- aqueous C6H6NO6³⁻, singlet; ligand, in any protonation state: nitrilotriacetate: B3LYP-D4/C-PCM with no outer waters zero-point energy 333.8 kJ/mol
- [TeOF5]⁻(aq), octahedral structure, 2S + 1 = 1: B3LYP-D4/C-PCM with no outer waters zero-point energy 34.1 kJ/mol, Te coordination number 6
- TeCl6²⁻ (aq), octahedral structure, 2S + 1 = 1: B3LYP-D4/C-PCM with no outer waters zero-point energy 13.0 kJ/mol, harmonic frequency of the symmetric tellurium–ligand stretching mode 261 cm-1, Te coordination number 6
- CH3S⁻ dissolved in water, singlet; ligand, in any protonation state: methanethiolate: B3LYP-D4/C-PCM with no outer waters zero-point energy 94.8 kJ/mol
- aqueous [AuCl2]⁻, linear, singlet: B3LYP-D4/C-PCM with no outer waters zero-point energy 4.9 kJ/mol, harmonic frequency of the symmetric gold–ligand stretching mode 300 cm-1, Au coordination number 2
- aqueous [VOF5]³⁻, octahedral, doublet: B3LYP-D4/C-PCM with no outer waters zero-point energy 29.3 kJ/mol, V coordination number 6
- NO2⁻ dissolved in water, singlet; ligand, in any protonation state: nitrite: B3LYP-D4/C-PCM with no outer waters zero-point energy 20.8 kJ/mol
- [Al(C10H12N2O8)]⁻(aq), distorted octahedral, singlet, ligand bound by 2 amine N and 4 carboxyl O; ligand, in any protonation state: ethylenediaminetetraacetate: B3LYP-D4/C-PCM with no outer waters zero-point energy 635.6 kJ/mol, Al coordination number 6
- Zn(C6H4O2)2²⁻ (aq), distorted tetrahedral, singlet, ligand bound by 4 phenolic O; ligand, in any protonation state: catecholate: B3LYP-D4/C-PCM with no outer waters zero-point energy 450.9 kJ/mol, Zn coordination number 4
- Ag(CN)3²⁻ (aq), trigonal planar, singlet, ligand bound by 3 C; ligand, in any protonation state: cyanide: B3LYP-D4/C-PCM with no outer waters zero-point energy 53.2 kJ/mol, Ag coordination number 3
- aqueous C3H3N2⁻, singlet; ligand, in any protonation state: pyrazole: B3LYP-D4/C-PCM with no outer waters zero-point energy 150.2 kJ/mol
- [In(C2O4)3]3− in water, distorted octahedral, singlet, ligand bound by 6 carboxyl O; ligand, in any protonation state: oxalate: B3LYP-D4/C-PCM with no outer waters zero-point energy 204.1 kJ/mol, In coordination number 6
- aqueous [MnO4]²⁻, tetrahedral, doublet: B3LYP-D4/C-PCM with no outer waters zero-point energy 28.2 kJ/mol, harmonic frequency of the symmetric manganese–ligand stretching mode 863 cm-1, Mn coordination number 4
- aqueous C7H5O2⁻, singlet; ligand, in any protonation state: benzoate: B3LYP-D4/C-PCM with no outer waters zero-point energy 269.1 kJ/mol
- aqueous [PbCl3]⁻, trigonal pyramidal, singlet: B3LYP-D4/C-PCM with no outer waters zero-point energy 4.8 kJ/mol, harmonic frequency of the symmetric lead–ligand stretching mode 210 cm-1, Pb coordination number 3
- WO2F4²⁻ (aq), octahedral structure, 2S + 1 = 1: B3LYP-D4/C-PCM with no outer waters zero-point energy 35.2 kJ/mol, W coordination number 6